Simulation summary

hexagonal Ca3GaN3 (#176), (0001) slab by DFT-r2SCAN → surface energy σ 0.67 J m⁻²
kyawthuite (BiSbO4) (C2/c), (100) surface by r²SCAN+rVV10 → surface energy σ 0.96 J m⁻²
orthorhombic Y2PtS (#63), (010) slab by DFT-r2SCAN → surface energy σ 0.63 J m⁻²
Ca3CuNi4(SO4)8 (P-1), (1-11) surface by r²SCAN+U → surface energy σ 0.52 J m⁻²
RuRh16Pt7 (Cm), (021) surface by DFT-r2SCAN → surface energy σ 2.51 J m⁻²
rhombohedral Fe6Co (#166), (02-21) slab by DFT-r2SCAN → surface energy σ 2.72 J m⁻²
orthorhombic V20BeSi4C7 (#35), (021) slab by DFT-r2SCAN → surface energy σ 3.06 J m⁻²
trigonal Mg2CdO3 (#164), (10-12) slab by DFT-r2SCAN → surface energy σ 0.88 J m⁻²
BaMgO2 (P3121), (10-10) surface by DFT-r2SCAN → surface energy σ 1.05 J m⁻²
MgFeCrO4 (Imma), (103) surface by r²SCAN+U (remark: may be polar) → surface energy σ 1.74 J m⁻²
tetragonal Zr5TaSi4 (#83), (201) slab by r²SCAN+rVV10 → surface energy σ 2.30 J m⁻²
triclinic Bi17In6AsO36 (#1), (110) slab by DFT-r2SCAN → surface energy σ 0.31 J m⁻²